With r²SCAN+rVV10, we obtain for Cs3SmHo2S6 (C2/m) a mean Bader charge on cesium atoms of 0.79 e, a mean Bader charge on samarium atoms of 1.96 e, a mean Bader charge on holmium atoms of 1.98 e and a mean Bader charge on sulfur atoms of -1.38 e.
With r2SCAN, we obtain for CsBaPO4 (Pnma) a mean Bader charge on cesium atoms of 0.86 e, a mean Bader charge on barium atoms of 1.67 e, a mean Bader charge on phosphorus atoms of 3.83 e and a mean Bader charge on oxygen atoms of -1.59 e.